With r2SCAN+rVV10, we obtain for a Cl atom (bonded to Si of the surface; one of 3 alike) of reacted GaCl3 (split into Ga (on Si) and 3 × Cl (on Si)) on p(2×2) asymmetric-dimer reconstruction of clean Si(100) (0.85 nm⁻² coverage) (remark: other products may be lower) an adsorbate–surface Cl–Si bond length of 2.13 Å and a height along the surface normal, measured from the adsorbate-free slab's topmost heavy atom of 1.7 Å.
Calculations on a surface Zr atom (bonded to 6 O, and to Cl of the adsorbate; 1.3 Å below the adsorbate-free surface's top heavy atom) beside the adsorbed product of the step MoO2Cl2 → MoO2Cl* + Cl* on clean monoclinic ZrO₂(-111) surface (0.75 nm⁻² coverage) with PBEsol ΔSCF on r2SCAN+rVV10 geometries (remark: its lab check passed, but had no case like this; its calibration, in a metal, may not carry over; the product may have lower forms; less sure for a transition metal in a compound) yield a Zr 3d5/2 core-electron binding energy (CEBE) from the adsorbate-free substrate's vacuum level on a scale anchored to one measured line of 186.46 eV.
Calculations on the reaction Si2Cl6(g) + H* → SiCl3* + SiHCl3(g) (exchange with a surface group; the two bonds swap partners) at a surface Ge atom next to Si on H-covered Si(001)-2×1 (2.36 nm² cell) with HSE06-D3(BJ)//r2SCAN+rVV10 (remark: not checked against measurements) yield an adsorption energy E_ads of the reactant (negative = exothermic) of -0.68 eV, a net energy change from isolated reactants to isolated products of -0.79 eV, an energy change on going from infinitely separated reactants to surface-bound products, before any desorb of -1.22 eV and a gaseous product desorption energy of 0.43 eV.
With rev-vdW-DF2, we obtain for 7-layer WSe₂ with AbA BcB CaC AbA BcB CaC AbA stacking (atomic planes listed from the bottom, A/B/C for anions and a/b/c for cations) (remark: not checked against measurements) an in-plane lattice constant held at the single-layer value of 3.299 Å, an interlayer binding energy per van der Waals gap of 22.51 meV Å⁻², an electrostatic potential difference (vacuum above minus vacuum below) of -323.4 mV and a vertical 2D polarization (up is positive) of -2.863 pC/m.
Calculations on the initial uptake of (benzene)(1,3-cyclohexadiene)ruthenium with no inhibitor on bare Ru(0001) vs. a-HfO₂ (6.7 OH/nm²) (gas-phase precursor at a pressure of 10 Pa) with transition-state theory on optB88-vdW//r2SCAN+rVV10 (no better than guessing on published processes) (remark: r2SCAN+rVV10 missed its lab check on sticking probabilities; first steps on ideal surfaces, not a film's selectivity; one patch of a glass that a learned potential made; the limits are for a further step that takes 1 s or no time; this approach missed its lab check on selectivity; uptake on HfO2 may be too low; uptake on Ru(0001) may be too high) yield a lower limit of log10 of the uptake-rate ratio Ru(0001)/HfO₂ at 150 °C of 0.0, a lower limit of log10 of the uptake-rate ratio Ru(0001)/HfO₂ at 250 °C of 5.5, a lower limit of log10 of the uptake-rate ratio Ru(0001)/HfO₂ at 350 °C of 5.6, an orders of magnitude by which uptake on Ru(0001) is faster than on HfO₂ at 150 °C, upper limit of 10.5, an orders of magnitude by which uptake on Ru(0001) is faster than on HfO₂ at 250 °C, upper limit of 12.2 and an orders of magnitude by which uptake on Ru(0001) is faster than on HfO₂ at 350 °C, upper limit of 13.3.
Calculations on the reaction Ru(EtCp)2 → Ru(EtCp)* + EtCp* (Ru(EtCp)2 = bis(ethylcyclopentadienyl)ruthenium) on Co native oxide surface model: wurtzite CoO(0001), 5.7 OH/nm², all bridging (A = 1.40 nm² per cell) with r2SCAN+rVV10 (remark: not checked against measurements) yield an adsorbed-product state energy with respect to the isolated reactants (with annealing of the surface) of 0.62 eV.
With r2SCAN-D4//ωB97X-D3(BJ), we obtain for the gas-phase oxidative addition Ru(CO)3 + HCl → RuHCl(CO)3 (remark: the same calculation in ωB97M-V missed its lab check on transition metals' reaction enthalpies) a reaction enthalpy ΔHr (298 K) of -206.9 kJ/mol.
With DFT-r2SCAN, we obtain for an O atom (bonded to 2 In and 1 Ga; 2.84 Å from the defect) at interstitial H (charge +1; as a hydroxyl; nearest metals Ga at 2.4 Å, Ga at 2.6 Å, Zn at 2.6 Å, Zn at 2.9 Å and Ga at 3.0 Å) in a-InGaZnO₄ (low density, 5.53 g/cc) (remark: such values missed their lab check; a learned potential made the glass) a ¹⁷O quadrupolar coupling constant C_Q of 4.33 MHz and a quadrupolar asymmetry of 0.42.
With RPBE, we obtain for a copper-on-aluminum substitution in L12 Al₃Sc (remark: not checked against measurements) a trace of the relaxation volume tensor of -3.4 Å3, a biaxial strain coefficient of the defect formation energy ((001) plane, tensile positive), lowest value over all orientations of 16 meV/%, a largest (most positive or least negative) strain derivative of the formation energy among defect orientations, (001) biaxial tension of 33 meV/%, a lowest slope of formation energy vs. tensile strain among defect orientations, uniaxial stress along [100] of 7 meV/% and a strain derivative of the defect formation energy for uniaxial stress along [100] (tensile strain positive), maximum over defect orientations of 20 meV/%.
Calculations on Lu₂Ni₁₂P₇ (space group No. 174) (cell and coordinates from the r²SCAN meta-GGA) with LAK yield a vF (Fermi-surface average) of 2.15 ×10⁵ m/s.
With LAK, we obtain for A15 Nb₃Al (space group No. 223) (remark: not checked against measurements; the lattice has imaginary phonons at 295 K in one or more functionals) a spin-summed Fermi surface area of 41.4 Å⁻², a vF (Fermi-surface average) of 3.00 ×10⁵ m/s and a Fermi-level DOS per atom of 1.76 states/(eV atom).
With rev-vdW-DF2, we obtain for the reaction MoCl4* + H* → MoCl3* + HCl* on Mo/N-terminated β-Mo2N(001) (remark: this method missed its lab check; only an estimate, as no saddle converged) an activation barrier with respect to the separately adsorbed reactants of 2.59 eV.
Calculations on the isolated neutral As–Pt diatomic system (lowest state identified, atoms colliding head-on, vs. initial relative kinetic energy) with scalar-relativistic MP2 (remark: not checked against measurements; lacks spin-orbit coupling, which matters here) yield a r_min(E = 1 eV) of 1.722 Å, a r_min(E = 3 eV) of 1.671 Å, a r_min(E = 10 eV) of 1.554 Å, a r_min(E = 30 eV) of 1.382 Å and a r_min(E = 100 eV) of 1.149 Å.
With PBEsol (partly with r2SCAN force constants) + T-matrix and Boltzmann transport, we obtain for Fe on Ga's site in alpha-Ga2O3 (space group R-3c) (neutral, 5 unpaired electrons, 1e20 defects/cm³) (remark: the same calculation in r2SCAN missed its lab check; leaves out scattering by the defect's spin or reorientation) a mean defect scattering rate of 1.5 THz phonons of 0.046 ns⁻¹, a mean defect scattering rate of 2 THz phonons of 0.15 ns⁻¹, a mean defect scattering rate of 3 THz phonons of 1.0 ns⁻¹, a mean defect scattering rate of 4 THz phonons of 4.2 ns⁻¹, a mean defect scattering rate of 6 THz phonons of 2.5 ns⁻¹ and a mean defect scattering rate of 8 THz phonons of 10 ns⁻¹.
With DFT (LDA), we obtain for tetragonal (P42/nmc) ZrO2 with Gd on 12.5% of the cation sites, Si on 6.25% of the cation sites and compensating vacancies on 3.12% of the O sites (stress-free, one quasi-random Zr26Gd4Si2O62 cell) (remark: the same calculation in r2SCAN+rVV10 missed its lab check; the tetragonal cell is distorted, and is tetragonal only on average) an average low-frequency dielectric constant at constant strain of 30.6, a minimum principal static dielectric constant (clamped, constant strain) of 26.0, an intermediate principal static dielectric constant at constant strain of 32.7 and a greatest principal value of the static relative permittivity tensor at zero strain change of 33.2.
Calculations on a freestanding 0.55-nm-thick (0001)-oriented thin film of Pd₂Si (space group No. 189) (3 layers of atoms, each face ending in palladium and silicon, cut 1.75 Å above the Pd/Si layer beneath) with DFT-r2SCAN (remark: this method missed its lab check on elements' work functions) yield a work function Φ of 4.55 eV.
Calculations on Pca2₁ Hf₀.₅Zr₀.₅O₂ with 6.25% Al on cation sites, compensated by vacancies on 1.56% of O sites ((001) thin film under -2% epitaxial strain, equal biaxial, one Hf₁₅Zr₁₅Al₂O₆₃ SQS supercell, single-domain, Cartesian 1 along the longest lattice vector of the polar cell, 3 along +P with fluorite as the zero of polarization) with DFT (LDA) (remark: not checked against measurements) yield a piezoelectric constant e33 of -0.59 C/m², a piezoelectric constant e31 of -0.17 C/m², a piezoelectric constant e32 of -1.35 C/m², a piezoelectric constant e15 of 0.09 C/m² and a piezoelectric constant e24 of 1.09 C/m².
With DFT-r2SCAN, we obtain for Y-doped, O-deficient Pca2_1 HfO₂ with Y on 6.25% of cation sites and O vacancies on 1.56% (charge-compensating) plus 3.12% (uncompensated) of the O sites (cell and ions relaxed to zero stress, single Hf₃₀Y₂O₆₁ SQS cell, single-domain state, 1 along the long axis, 3 along P measured from the fluorite phase) (remark: not checked against measurements; an electronic state is unsure) a piezoelectric constant e33 of -1.33 C/m², a piezoelectric constant e31 of -1.41 C/m², a piezoelectric constant e32 of -1.24 C/m², a piezoelectric constant e15 of -0.21 C/m² and a piezoelectric constant e24 of 0.56 C/m².
With LAK on r2SCAN geometries, we obtain for the nearest metal to an H on metal at an O vacancy holding two H (charge 0) in amorphous indium-gallium oxide (3:1 In:Ga) (remark: such values missed their lab check; a learned potential made the glass) a gallium-71 quadrupolar coupling magnitude C_Q averaged across 6 sites where the atom is gallium of 21.7 MHz, an absolute ⁷¹Ga C_Q (lowest of 6 sites where that metal is Ga) of 12.2 MHz, a max abs(C_Q) of ⁷¹Ga for 6 sites with Ga as that atom of 34.3 MHz and a 1σ variability of the ⁷¹Ga QCC magnitude (C_Q) among 6 Ga sites of 10.1 MHz.
Calculations on the gas-phase dissociation GeCl2(NEt2)⁺ → GeCl(NEt2) + Cl⁺ with ωB97M-V//ωB97X-D3(BJ) (remark: not checked against measurements; the ion is at best metastable) yield a ΔE of dissociation at 0 K of 7.72 eV.
Calculations on F out-diffusion at the Si-terminated C54-TiSi₂(111) surface (axes a < b < c, the most weakly bound atom of an adsorbed layer of 10.3 F atoms/nm² (7 per cell), with the others left on the surface, from its most stable site up to 2.15 Å deep to that on the surface) with rev-vdW-DF2 + harmonic transition-state theory (remark: not checked against measurements; the clean surface is partly reconstructed; the layer reconstructs the surface, and other reconstructions may be lower; a whole plane shifted sideways, so it may depend on the slab's size; the saddle leads to a state with a displaced host atom) yield a log₁₀(k/s⁻¹) at 200 °C of 8.9, a log₁₀(k/s⁻¹) at 300 °C of 9.6 and a log₁₀(k/s⁻¹) at 400 °C of 10.1.
With r2SCAN on r2SCAN+rVV10 geometries, we obtain for a surface O atom (bonded to 2 Al, and to Si of the adsorbate; 0.1 Å above the adsorbate-free surface's top heavy atom) beside reacted SiH4 (split into SiH3 (on O) and H (on Al)) on clean a-Al₂O₃ slab (0.90 nm⁻² coverage) (remark: one small patch, and a learned potential made the glass; other products may be lower) a Q_Bader of O (ground state) of -1.67 e and a Bader charge on core-ionised O, counting the hole's positive charge of -0.96 e.
Calculations on a 3-layer stack of H-MoTe2 in AbA BcB AbA stacking (atomic planes listed from the bottom, A/B/C for anions and a/b/c for cations) with r2SCAN+rVV10 yield an in-plane lattice constant held at the single-layer value of 3.536 Å.
With ωB97M-V/C-PCM//B3LYP-D4, we obtain for the GeH(SiH₃)F-SiH₃ + HO₂⁻ reaction in aqueous solution (Ge–Si bond oxidation, SiGe cluster model) (1 M etchant, +3 explicit H2O, multi-step oxidation) (remark: this method missed its lab check; the vibrations don't confirm a saddle) a Gibbs energy of the second transition state relative to the separated reactants (Si-O forms and Ge-O breaks, 25 °C) of 11.4 kJ/mol.